First-principles data

At the PET-OMat-S (machine-learned potential) level, SrTiN2 (P4/nmm) shows a frequency of the lowest Γ-point optical mode (negative values denote imaginary frequencies) of 109.5 cm^-1, a lattice thermal conductivity at 300 K, averaged over x, y and z of 7.740 W/m-K, a lattice thermal conductivity κ⊥ (normal to c) at 300 K of 8.393 W/m-K, a c-axis lattice thermal conductivity at 300 K of 6.435 W/m-K and a mean κ_lat of the monoisotopic crystal at T = 300 K of 7.783 W/m-K.
According to DFT (r2SCAN), IrCuK₂H₆ (P-3m1) (+1% equibiaxial strain in (0001), other strain components zero) has a frequency of the lowest Γ-point optical mode (negative values denote imaginary frequencies) of -55.49 cm^-1.
At the hybrid DFT (HSE06) level, FrCsAg2Te2 (P-3m1) shows a frequency of the lowest Γ-point optical mode (negative values denote imaginary frequencies) of 32.47 cm^-1.
According to DFT (r2SCAN), InSc₂Y₃N₆ (C2/m) (uniaxial [010] strain of +1.2%) has a frequency of the lowest Γ-point optical mode (negative values denote imaginary frequencies) of -61.12 cm^-1.
At the DFT-PBEsol level, ScNbRu4 (F-43m) (on the lattice of ScNbCo4) shows a frequency of the lowest Γ-point optical mode (negative values denote imaginary frequencies) of -93.54 cm^-1.
At the DFT (r2SCAN) level, HgNb₃ (Pm-3n) shows a frequency of the lowest Γ-point optical mode (negative values denote imaginary frequencies) of 64.32 cm^-1.
At the DFT-PBEsol level, IrBaGe (P4/nmm) (biaxially strained by +1.5% in the (001) plane) shows a frequency of the lowest Γ-point optical mode (negative values denote imaginary frequencies) of 73.21 cm^-1.
According to hybrid DFT (HSE06), HfPd5 (Cmmm) has a frequency of the lowest Γ-point optical mode (negative values denote imaginary frequencies) of 105.2 cm^-1.
At the hybrid DFT (HSE06) level, titanium digermanide (I4/mmm) shows a frequency of the lowest Γ-point optical mode (negative values denote imaginary frequencies) of 121.6 cm^-1.
According to DFT (r2SCAN), CaSrO₂ (R-3m) has a frequency of the lowest Γ-point optical mode (negative values denote imaginary frequencies) of 142.2 cm^-1, a lattice thermal conductivity at 300 K, averaged over x, y and z of 9.093 W/m-K, a lattice thermal conductivity κ⊥ (normal to c) at 300 K of 9.279 W/m-K, a c-axis lattice thermal conductivity at 300 K of 8.720 W/m-K and a mean κ_lat of the monoisotopic crystal at T = 300 K of 9.164 W/m-K.
At the DFT-PBEsol level, Pb2Ge2S3Se (R-3m) shows a frequency of the lowest Γ-point optical mode (negative values denote imaginary frequencies) of -65.85 cm^-1.
At the DFT-PBEsol level, NbAs (I41md) shows a frequency of the lowest Γ-point optical mode (negative values denote imaginary frequencies) of 149.6 cm^-1.
According to r2SCAN+D3(BJ), BiSbS₃ (Pmn2₁) (in the BiSbSe₃ lattice) has a frequency of the lowest Γ-point optical mode (negative values denote imaginary frequencies) of -36.14 cm^-1.
At the HSEsol level, GaCu₂Y₂ (Cmmm) shows a frequency of the lowest Γ-point optical mode (negative values denote imaginary frequencies) of 85.48 cm^-1.
At the hybrid DFT (HSE06) level, tetragonal potassium niobium oxide (remark: doubtful: two programs disagree under PBEsol) shows a frequency of the lowest Γ-point optical mode (negative values denote imaginary frequencies) of -122.8 cm^-1.
According to rev-vdW-DF2, AlB2-type zirconium diboride (sheared by +6.75% between the [11-20] and [1-100] axes) has a frequency of the lowest Γ-point optical mode (negative values denote imaginary frequencies) of 423.3 cm^-1.
According to DFT (r2SCAN), TiNH (F-43m) (remark: doubtful) has a frequency of the lowest Γ-point optical mode (negative values denote imaginary frequencies) of 63.11 cm^-1.
At the DFT-PBEsol level, V₂YLaO₈ (I-4) (biaxially strained by -1% in the (100) plane) shows a frequency of the lowest Γ-point optical mode (negative values denote imaginary frequencies) of 113.9 cm^-1, an orientationally averaged electronic relative permittivity εr,∞ of 5.066 and a mean long-wavelength refractive index of 2.251.
At the rVV10 level, I2Br (C2) (+3% uniaxial strain along [010], other dimensions held) shows a frequency of the lowest Γ-point optical mode (negative values denote imaginary frequencies) of 25.13 cm^-1.
At the DFT (r2SCAN) level, In₄NiPd₂ (R-3m) (in the Pd₂NiSn₄ lattice) shows a frequency of the lowest Γ-point optical mode (negative values denote imaginary frequencies) of 71.76 cm^-1.
According to hybrid DFT (HSE06), TiNb2Al9 (Fmmm) has a frequency of the lowest Γ-point optical mode (negative values denote imaginary frequencies) of 133.0 cm^-1.
At the DFT-PBEsol level, niobium oxide phosphate (P4/nmm) (biaxially strained by +1.6% in the (100) plane) shows a frequency of the lowest Γ-point optical mode (negative values denote imaginary frequencies) of 67.36 cm^-1.
According to r2SCAN+D3(BJ)-ATM, Bi2Si2O7 (C2/m) (at 3 GPa) has a frequency of the lowest Γ-point optical mode (negative values denote imaginary frequencies) of 60.49 cm^-1, an orientationally averaged electronic relative permittivity εr,∞ of 4.005 and a mean long-wavelength refractive index of 2.001.
According to DFT-PBEsol, GaIn₂AsSb₂ (P3m1) (biaxially strained by +0.75% in the (0001) plane) has a frequency of the lowest Γ-point optical mode (negative values denote imaginary frequencies) of 24.20 cm^-1.
According to DFT-PBEsol, Ga₅RhZr₃ (P-62m) has a frequency of the lowest Γ-point optical mode (negative values denote imaginary frequencies) of 122.2 cm^-1, a phonon-limited basal-plane resistivity at 300 K of 54.75 μΩ cm, a phonon-limited resistivity along the c axis at 300 K of 36.05 μΩ cm, a dimensionless electron–phonon coupling λel-ph of 0.340 and an electronic mean free path ℓ at 300 K of 5.472 nm.
At the DFT (r2SCAN) level, BiSrCsBr₆ (P312) (biaxially strained by -0.8% in the (11-20) plane) shows a frequency of the lowest Γ-point optical mode (negative values denote imaginary frequencies) of 12.52 cm^-1, an orientationally averaged electronic relative permittivity εr,∞ of 2.906 and a mean long-wavelength refractive index of 1.705.
At the HISS level, SrMgAg2Zn2 (P-3m1) shows a frequency of the lowest Γ-point optical mode (negative values denote imaginary frequencies) of 62.25 cm^-1.
At the DFT (r2SCAN) level, Sr₂Ba₂P₂O (I4/mmm) (biaxially strained by +1% in the (001) plane) shows a frequency of the lowest Γ-point optical mode (negative values denote imaginary frequencies) of 50.01 cm^-1.
According to hybrid DFT (HSE06), RhPt₃ (Pm-3m) has a frequency of the lowest Γ-point optical mode (negative values denote imaginary frequencies) of 133.6 cm^-1.
According to MACE-MPA-0 (machine-learned potential), Sn₃CuSr (I4mm) has a frequency of the lowest Γ-point optical mode (negative values denote imaginary frequencies) of 47.85 cm^-1.
At the DFT-PBEsol level, CaAgCsH₄ (I4mm) shows a frequency of the lowest Γ-point optical mode (negative values denote imaginary frequencies) of -586.8 cm^-1, an orientationally averaged electronic relative permittivity εr,∞ of 5.240 and a mean long-wavelength refractive index of 2.289.
At the DFT (r2SCAN) level, hexagonal MnCoGe (P63/mmc) shows a frequency of the lowest Γ-point optical mode (negative values denote imaginary frequencies) of -72.34 cm^-1.